Ga2TiO5 in Cmcm, (043) surface
functional: r2SCAN meta-GGA
E_surf: 1.0 J/m^2